Computed values

At the PBEsol on HSE06 geometries level, a complex of a Zr-for-Hf substitution and an Al-for-Hf substitution in monoclinic HfO2 [P21/c, monoclinic] (charge 0, spin 1/2, about C1 symmetry, nucleus: Zr with 7 O at 2.05 to 2.42 Å, part of the defect, 4.75 Å from the atom with the most spin) (remark: a lower, rearranged state exists; the isotropic part lacks core polarization) shows a ⁹¹Zr anisotropic hyperfine coupling constant b (A∥ = a + 2b) of -0.15 MHz. According to HSE06 on r²SCAN geometries, an extra Ru atom in amorphous WO3 (mean over cells' lowest sites) (remark: not checked against measurements; a learned potential made the glass; this method may prefer other sites) has a (3+/2+) defect level above the top of the valence band of 2.75 eV. At the HSE06 ΔSCF on r²SCAN geometries level, an In atom (with a share of the trapped electrons; neighbours O at 2.08, 2.09, 2.14 and 2.14 Å; H at 1.98 Å; nearest metal Zn at 3.11 Å; 1.98 Å from the defect) at an O vacancy with one H 3.3 Å away (charge -1; as H on metal; the missing O was bonded to 3 In and 1 Zn; the metals nearest to the vacant site are In at 1.7 Å, In at 2.1 Å, In at 2.5 Å, In at 2.7 Å and Zn at 3.7 Å) in amorphous In-Ga-Zn oxide (In:Ga:Zn = 3:1:2) (remark: not checked against measurements; a learned potential made the glass; it may ionize in a larger cell; metals trap two of the electrons, and in HSE06 such forms are almost never as stable as charge +1; without the cell's charged background, about 0.2 eV higher per unit of positive charge) shows a ΔBE(In 3d) relative to the In mean in the defect-free film of -0.46 eV. At the rev-vdW-DF2//r²SCAN+rVV10 level, the reaction Ti(NMe2)4 → Ti(NMe2)3* + NMe2* (dissociative adsorption) on adsorbate-free Cu(110) (cell cross-section 1.08 nm² parallel to the surface) (remark: r2SCAN+rVV10 missed its lab check on barriers; a structure isn't fully relaxed; crowded by its periodic images) shows an activation barrier relative to the adsorbed state of 0.74 eV, a transition state energy with respect to the isolated reactants of -0.83 eV, a reverse activation energy of 0.60 eV and a max(Ej − Ei) over all states i and later states j of the reaction path of 0.74 eV. At the r²SCAN on HSE06 geometries level, a complex of an Y-for-Hf substitution and a La-for-Hf substitution in HfZrO4 [Pc, monoclinic] (polar orthorhombic phase, Hf and Zr in alternate (001) planes, charge -1, spin 1/2, about C1 symmetry, nucleus: Hf with 7 O at 2.05 to 2.19 Å, 3.12 Å from the atom with the most spin) (remark: this charge is never the stable one; the isotropic part lacks core polarization) shows a ¹⁷⁷Hf Fermi contact hyperfine interaction of -8.28 MHz and a ¹⁷⁷Hf anisotropic hyperfine parameter b (A∥ = a + 2b) of -0.28 MHz. According to r²SCAN on r²SCAN+rVV10 geometries, an N atom (in a molecule with no bond to the surface; bonded to 2 N) of intact adsorbed benzotriazole on Ru(0001), with a full layer of H in fcc hollows (coverage 0.99 per nm²) has a ground-state Bader charge of N of -0.07 e. At the r²SCAN ΔSCF on r²SCAN+rVV10 geometries level, a surface Al atom (bonded to 3 N and F; 1.8 Å below the adsorbate-free surface's top heavy atom) beside intact adsorbed EtSH on AlN(0001) with 0.75 F per top-layer Al atom (at a coverage of 1.00/nm²) (remark: its lab check passed, but had no case like this; the slab has an unscreened polarization field; a bond of the surface opens) shows an Al 2p3/2 XPS shift due to final-state effects, measured from the substrate's own peak of 0.29 eV. According to PBEsol, the band of the Si-H stretch of SiH bonded to Ge and two Si (one mode per cell) beside the reacting site before the step GeH4(g) → GeH3* + H* (at two bonded surface atoms (bare Ge and bare Ge)) on otherwise hydrogen-covered silicon (110) face (cell covering 1.3 square nanometres) has an average length of the stretching bonds of 1.513 Å. At the r²SCAN ΔSCF on r²SCAN+rVV10 geometries level, a surface O atom (bonded to 2 Al, and to B of the adsorbate; 0.1 Å below the adsorbate-free surface's top heavy atom; one of 3 alike) beside the adsorbed product of the step O-H* + (O)2BCl* → (O)3B* + HCl (earlier: BCl3 binds at O-H and loses Cl as HCl, then the grafted group loses Cl as HCl to another O-H) on hydroxylated α-Al2O3(0001), with 15.3 bridging OH per nm² (coverage 0.73 per nm²) (remark: its lab check passed, but had no case like this; the product may have lower forms) shows an O 1s binding energy (referenced to the vacuum level of the adsorbate-free surface, calibrated to one measured line) of 535.20 eV, an O 1s core-level shift with respect to the substrate line of 0.96 eV, an O 1s XPS shift due to initial-state effects, measured from the substrate's own peak of 0.46 eV and an O 1s XPS shift due to final-state effects, measured from the substrate's own peak of 0.50 eV. At the r2SCAN level, Ru2Al3 [I4/mmm] (Os2Al3-type structure, in shear on (110) along [1-10], other stresses relaxed) shows an E_strain at shear strain γ = 18.6% of 149.1 meV per atom, an E_strain at shear strain γ = 19.2% of 158.5 meV per atom, an E_strain at shear strain γ = 20.1% of 170.0 meV per atom and an E_strain at shear strain γ = 21% of 181.1 meV per atom. According to HSE06, near-interfacial O_i defect in an a-HfO2/a-InGa3Zn2O8 stack (0.3 Å into amorphous InGa3Zn2O8 from interface 1, bonded to 1 O + 2 Zn at charge +1 and to 2 Hf + 2 Zn at charge -2) (remark: one site in one model; this method missed its lab check) has an isotropic 17O hyperfine parameter at the most spin-polarized atom in charge state -1 of -65.6 MHz. According to PBEsol ΔSCF on r²SCAN+rVV10 geometries, a Cl atom (bonded to Si; accepting an H bond from O) of intact adsorbed SiCl4 on hydroxylated (-111) surface of monoclinic ZrO2 with 4.5 bridging OH groups per nm² (at a coverage of 0.75/nm²) (remark: not checked against measurements; partly dissociated, with a bond stretched by over 18%; a bond of the surface opens) has a Cl 2p3/2 core-electron binding energy shift (ΔCEBE) relative to Cl bound to Si in an isolated SiCl4 molecule of -3.34 eV. At the r2SCAN level, monoclinic (P21/c) Hf0.5Zr0.5O2 with La on 6.25% of cation sites and Cl on 3.12% of anion sites (σ = 0, single SQS configuration, Hf15Zr15La2O62Cl2) shows an orientationally averaged static dielectric constant, clamped cell of 20.3, a minimum principal value of the static relative permittivity tensor at fixed strain of 17.2, an intermediate principal static dielectric constant (strain-clamped) of 21.4 and a largest principal low-frequency dielectric constant, clamped (fixed strain) of 22.3. According to HSE06-D3(BJ)//r²SCAN+rVV10, the reaction O-GaMe2* + iPrOH → O-GaMe(OiPr)* + CH4 (co-reactant's ligand exchange; following O-H* + GaMe3 → O-GaMe2* + CH4; the grafted Ga is bonded to one O and one OH of the surface) on SiO2(101) (α-cristobalite, 4.9 single silanols/nm²) (calculated in a cell of 1.63 square nanometers) has a calculated thin-slab band gap with surface states for the starting surface of 6.05 eV, a highest occupied orbital energy E_HOMO of the unreacted slab (vacuum level at zero) of -7.37 eV, a lowest unoccupied eigenvalue of the slab prior to the step (E_vac = 0) of -1.32 eV, a calculated thin-slab band gap including surface states at the transition state of 6.76 eV, a calculated E_LUMO − E_HOMO of the thin slab after the step (surface states counted, any volatile product removed) of 6.59 eV and a highest occupied level of the slab relative to the vacuum level after the reaction and removal of any gaseous product of -7.65 eV. At the HSE06 level, a complex of a Sc-for-Ga substitution and a Mn-for-Ga substitution in hexagonal GaN (charge +1, spin 3/2, about Cs symmetry, nucleus: Ga with 4 N at 1.93 to 1.98 Å, 3.25 Å from the atom with the most spin, mean of 2 alike) shows a N↑ − N↓ in the atom's Voronoi cell of 0.005 electrons, a spin-up minus spin-down s occupation in the atom's PAW sphere of 0.002 electrons, a p-orbital spin population in the atom's PAW sphere of 0.002 electrons and a d-projected spin magnetization within the atom's PAW sphere of 0.002 electrons. According to r²SCAN+rVV10 on rescaled PBEsol geometries, the step along [1-10] on the (110) surface of Rh [Fm-3m] (unreconstructed, one layer high, from the vicinal (5 5 -1) surface with terraces 9.4 Å wide) (remark: this method missed its lab check; not converged with the slab's thickness or the k-mesh; run without spin, though a magnetic state lies lower) has a formation energy per step-edge period of 10 meV and a step energy per unit length of 3.6 meV/Å. At the TASK on r²SCAN+rVV10 geometries level, HfS2 (P-3m1) with 4.17% of the Hf sites occupied by Re (6.2×10²⁰ cm⁻³) (layered bulk, neutral dopants in a periodic supercell, undoped r2SCAN+rVV10 lattice parameters, without SOC) (remark: not checked against measurements; one dopant per cell can't show mixed charge states) shows a number of itinerant carriers in the host bands per dopant of 0.00. According to HSE06, a complex of a Ga monovacancy and a Be-for-Ga substitution in cubic GaAs (spin-polarized, total moment 0 μB at charge state 0 and 1 μB at charge state -1, not the lowest-energy structure but a metastable one at charge state -1) (remark: the same atoms are lower as another defect; the spin is unsure; may be a broken-symmetry spin state; from an extrapolated curve; such barriers missed their lab check, and real ones can be far lower) has a classical electron trapping barrier from configuration-coordinate potential energy curves, defect charge 0 before capture of 1.14 eV, an electron capture barrier from Marcus theory (initial charge state 0) of 0.68 eV, a classical hole capture barrier at charge -1 from the configuration coordinate diagram of 0.04 eV and a Marcus barrier for valence-band hole capture by the -1 charge state of 0.02 eV. At the transition-state theory on PBEsol with r²SCAN+rVV10's prefactor level, the Mo monomer on Al(111) with a quarter of the first-layer atoms replaced by Ta (remark: not checked against measurements; the added element's arrangement is assumed) shows a hopping rate per path in the easiest direction at 25 °C of 2.6e-06 s⁻¹, a hopping rate per path in the easiest direction at 100 °C of 0.014 s⁻¹, a hopping rate per path in the easiest direction at 250 °C of 250 s⁻¹ and a hopping rate per path in the easiest direction at 400 °C of 58000 s⁻¹. At the r²SCAN+rVV10 level, a free-standing (100)-cut membrane of rutile-structured GeO2 (P42/mnm) comprising 6 cationic layers (2×2 in-plane cell, uptake of 5 H2O per face per 51 Å²) (remark: this method missed its lab check) shows a γ_surf (mean of both faces, relative to the crystal and free H2O at 0 K) of -0.36 J m⁻² and a binding energy per adsorbed H2O relative to the pristine film (negative for favorable binding) of -1.163 eV. According to rev-vdW-DF2//r²SCAN+rVV10, the reaction In(CH3)3(g) → In(CH3)2* + CH3* (dissociative adsorption) at the two atoms of one dimer (bare As and bare As) on clean InAs(001)-β2(2×4) (the dimer is a top one, 2.96 nm² cell) (remark: not checked against measurements) has an adsorption energy prior to reaction, negative for binding of -0.62 eV and an E_rxn (product vs. separated reactants) of -1.33 eV. At the LDA level, layered hexagonal GaN doped with 25 cat% Nd, held flat (σ = 0, single SQS configuration, Ga36Nd12N48) (remark: not checked against measurements) shows an energy difference from the wurtzite phase, E − E_wurtzite of 350.7 meV per formula unit. According to LDA, the P21/c monoclinic phase of ZrO2 with Sr dopants on 3.12% of cation sites and Mo co-dopants on 3.12% (σ = 0, single SQS configuration, Zr30SrMoO64) (remark: not checked against measurements) has a relative energy with respect to the ferroelectric Pca2_1 phase of -31.2 meV per formula unit. According to r2SCAN, a Ga atom (bonded to 5 O at 1.88 to 1.98 Å) in amorphous indium gallium zinc oxide with an atomic ratio of In:Ga:Zn = 2:3:1 (defect-free, melt-quenched sample 4) (remark: such values missed their lab check; a learned potential made the glass) has a ⁷¹Ga quadrupole coupling constant (C_Q) of 15.4 MHz and an EFG asymmetry parameter η of 0.57.